Calculated properties

GeInSbTe4 [R3m] | rev-vdW-DF2 | V/N: 30.4 Å3/atom
RhSbTa6 [P-4m2] | HSE06 | V/N: 17.6 Å3/atom
MnPt2Zr [P4/mmm], neutral vacancy on the manganese sublattice (V_Mn), 32-atom cell | r²SCAN | average DOS within approximately ±0.4 eV of the Fermi level: 0.531 states/eV per atom | spin polarization near the Fermi level: -54.92 % | total magnetization of the cell: 21.37 Bohr magnetons | largest atomic spin magnetic moment: 3.969 Bohr magnetons
Hf3Rh2NiGa3 [P-62m], (10-10) surface, 12.3 Å film | r²SCAN | calculated band-gap energy: 0.00 eV
F6PdRb(11-20) [R-3m], 3.9 Å film | PBEsol | work function: 8.48 eV
GaO4Ru, (001)-oriented film, about 8 Å thick ({101} on the underlying tetragonal axes), with S for the outermost O | HSE06 | work function: 5.60 eV
Mg2P2Pt5 [P4/mmm] | MS-B86bl | average DOS within approximately ±0.4 eV of the Fermi level: 0.259 states/eV per atom
GeTe2Y3 [P-3m1], neutral tellurium on the germanium site (Te_Ge), 24-atom cell, from the pure elements | r²SCAN | defect formation energy: -0.75 eV
Ag2CsRbTe4Zr [P2] | HLE17 | calculated max. energy gap near EF: 1.819 eV | calculated E_gap (HOMO-LUMO): 1.819 eV
Au3InMg2Y3(010) [Amm2], 13.0 Å film | HSE06 | average DOS within approximately ±0.2 eV of the Fermi level: 0.686 states/eV per atom
BaBiHMg(100) [P4/nmm], 4.7 Å film | r²SCAN | electron affinity (EA): 1.68 eV
As3Rh6SbSr [P-6m2] | LDA | average DOS within approximately ±0.4 eV of the Fermi level: 0.510 states/eV per atom
AgAuBa2Te6Y2 [Amm2] | PET-OMat-S (machine-learned potential) | ΔHf: -1.26 eV/atom
Nb5TaW2(100) [I4/mmm], 11.4 Å film | PBEsol | surface formation energy: 2.64 J/m^2
Cd2IP3 [C2/c], tellurium replacing iodine (Te_I), 1 in 6 | r²SCAN+D4 | ΔE_sub: 1.54 eV
Fe3Al (triiron aluminide) [I4/mmm], (100) slab, 6.0 Å film | HISS (remark: doubtful: the run may have ended in a false, metastable or unconverged electronic or spin state) | work function: 4.57 eV
Ca4Ga2GeIr4Si [I4mm] | r²SCAN+SOC | average DOS within approximately ±0.4 eV of the Fermi level: 0.406 states/eV per atom
CdO5Zn4 [I-4] | WC | directionally averaged hole effective mass (harmonic mean): 0.266 m₀
Os4SiGe3 [R3] | SevenNet-0 (machine-learned potential) | polycrystalline shear wave velocity: 1.257 km/s | elastic-constant Debye temperature TD: 174.5 K
AlGaTi(001) [I41/amd], 6.0 Å film | LDA | work function: 4.46 eV
CoCu2Pt(100) [I-4m2], 5.5 Å film | PBEsol | surface formation energy: 2.15 J/m^2
In3Rh7(110) [C2/m], 7.7 Å film | PBEsol | work function: 4.76 eV
Pt3Al [Pm-3m] | r²SCAN+SOC | average DOS within approximately ±0.4 eV of the Fermi level: 0.566 states/eV per atom
N3WY(010) [Pmc21], 11.8 Å film | LDA | calculated Eg^dir: 1.659 eV